Formula & Symmetry & Case & Functional & Remark & Result & measured \\
\hline
rhombohedral CdZn$_3$B$_6$O$_{13}$ & R3m, #160 & - & r2SCAN & - & formation energy -2.25 eV per atom & - \\
Sc6In2O & Fm-3m & - & r2SCAN & - & calculated band gap 0.00 eV & - \\
orthorhombic MgAl$_3$SiAs$_5$ & C222$_1$, #20 & - & HSE06 & - & calculated band gap 2.00 eV & - \\
monoclinic Bi$_4$WMoO$_{12}$ & P2$_1$, #4 & - & r2SCAN, at 0 K, by one route & - & spontaneous polarization 78.0 μC/cm2 & - \\
rhombohedral Li$_4$NiGa$_2$ & R$\bar{3}$m, #166 & - & r2SCAN, quasi-harmonic to first order & - & mean linear thermal expansion coefficient at 300 K from r2SCAN 30.0 ppm/°C; average Grüneisen parameter at 300 K (r2SCAN) 1.31; r2SCAN thermal pressure coefficient at 300 K 3.42 MPa/K & - \\
trigonal GeSb$_4$Te$_4$ & P$\bar{3}$m1, #164 & - & r2SCAN+D4 & - & calculated density 6.35 g cm⁻³; E$_{compound}$ − E$_{competing}$ phases 25 meV/atom; DOS at the Fermi level 0.03 per eV per atom & GeSb4Te4 (trigonal): density 6.507 g/cm³ (calculated from X-ray cell) \\
Mg2ZnSe6 & P21/c & - & r2SCAN+rVV10 & - & calculated density 4.96 g cm⁻³; E$_{compound}$ − E$_{competing}$ phases 57 meV/atom; cohesive energy per atom 3.19 eV per atom & - \\
rhombohedral TiSn$_2$SiO$_6$ & R3m, #160 & - & HSE06 & - & calculated band gap 1.73 eV & - \\
chalcopyrite GaAlP$_2$ & - & temperature: 300, grain: 20, mass of: Al, mass: 69.7 & Boltzmann equation in r2SCAN, with Al's mass set to 69.7 & - & relative coherence contribution to the lattice thermal conductivity at 300 K (BTE, r2SCAN, one element's mass changed) 0.55 %; four-phonon contribution to the total scattering rate of heat-carrying phonons at 300 K with one element's mass modified (BTE, r2SCAN) 17.1 %; κ-weighted median phonon MFP at 300 K with mass substitution on one element (Boltzmann transport, r2SCAN meta-GGA) 897.5 nm; κ$_L$ along a at 300 K (BTE, r2SCAN, one element's mass modified) 105.76 W/mK; phonon thermal conductivity along the b axis at T = 300 K from r²SCAN Boltzmann transport calculations with the mass of one atomic species modified 105.76 W/mK; phonon thermal conductivity in the c direction at 300 K from the BTE with r2SCAN force constants and one element assigned a different mass 100.38 W/mK & - \\
rhombohedral Sm$_3$O$_4$F & R$\bar{3}$m, #166 & - & r2SCAN & - & calculated density 7.66 g cm⁻³; E$_{compound}$ − E$_{competing}$ phases 17 meV/atom & - \\
orthorhombic Li$_2$HfTa$_2$Ir$_3$Ga$_2$As & Imm2, #44 & - & HSE06 & - & formation energy -0.80 eV per atom & - \\
BaCdSi & P4/nmm & - & r2SCAN+rVV10 & - & formation energy -0.41 eV per atom & - \\
tetragonal MgAu$_2$O$_4$ & I4$_1$, #80 & - & r2SCAN & - & net magnetic moment μ 0.00 μ_B/atom & - \\
orthorhombic CuPd$_3$O$_4$(201) surface & Pnnm, #58 & - & r2SCAN+rVV10 & - & surface energy per unit area 1.66 J m-2 & - \\
cubic Co$_{17}$Al$_{15}$ & Fm$\bar{3}$m, #225 & gap: HSE06 & r2SCAN, with independent particles & - & absorber thickness for OD = 3 at λ = 193 nm 53 nm; thin-film refractive index (n) at λ = 193 nm 2.33; film k at 193 nm 1.96 & - \\
Ga4Hf3Te8 & R-3m & - & HSE06 & - & calculated density 6.99 g cm⁻³; E$_{compound}$ − E$_{competing}$ phases 193 meV/atom & - \\
monoclinic KNbTe$_2$ & P2$_1$/m, #11 & - & r2SCAN+rVV10 & - & calculated density 5.73 g cm⁻³; E$_{compound}$ − E$_{competing}$ phases 51 meV/atom; cohesive energy per atom 3.95 eV per atom; DOS at the Fermi level 0.29 per eV per atom & - \\
cubic Sc$_3$AlN & Pm$\bar{3}$m, #221 & - & r2SCAN & - & atomic volume 17.1 Å³/atom & - \\
ZrIn2 & I41/amd & - & r2SCAN & - & atomic volume 22.1 Å³/atom & - \\
BiAs3O6 & P4332 & - & HSE06 & - & atomic volume 18.4 Å³/atom & - \\
hexagonal YMg$_3$N$_3$ & P6$_3$/mmc, #194 & - & r2SCAN & - & formation energy -1.17 eV per atom & - \\
tetragonal Ag$_4$AsSe$_4$Cl & I$\bar{4}$, #82 & - & r2SCAN & - & calculated density 5.81 g cm⁻³; E$_{compound}$ − E$_{competing}$ phases 5 meV/atom; cohesive energy per atom 2.80 eV per atom & - \\
L21 Ru$_2$HfSn & - & - & r2SCAN & - & atomic volume 16.4 Å³/atom & - \\
SnHgCs2Te4 & I-42m, No. 121 & - & HSE06 & - & calculated smallest direct gap 1.89 eV & - \\
Na5Cd12In12 & I-43m & - & r2SCAN & - & elastic shear modulus 15 GPa; E-modulus 41 GPa & - \\
rhombohedral AlSiSe & R$\bar{3}$m, #166 & - & HSE06 & - & calculated smallest direct gap 2.43 eV & - \\
orthorhombic Zr$_3$Se$_4$ & Cmmm, #65 & - & r2SCAN, for the best-conducting or the mean polarisation & above a zero of ε1 at 2.24 eV that is too damped to count & energy ħω_pl of the lowest plasma resonance (highest-conductivity or mean polarisation) 19.43 eV & - \\
AgHg3 & Pm-3m & - & r2SCAN & - & formation energy 0.10 eV per atom & - \\
triclinic V$_3$SbO$_{10}$ & P1, #1 & - & r2SCAN & - & calculated density 4.86 g cm⁻³; E$_{compound}$ − E$_{competing}$ phases 47 meV/atom; cohesive energy per atom 5.39 eV per atom & - \\
α-mercury(II) sulfide & - & - & HSE06 & - & calculated band gap 2.21 eV & band gap 2.1 eV (cinnabar (alpha), direct) \\
triclinic LiBe$_5$NOF$_{12}$ & P1, #1 & - & r2SCAN+rVV10 & - & elastic shear modulus 15 GPa; E-modulus 38 GPa & - \\
CuSe & P4/nmm & - & r2SCAN & - & formation energy -0.13 eV per atom & CuSe (α, P63/mmc): formation enthalpy -39.5 kJ/mol (298.15 K, direct synthesis calorimetry) \\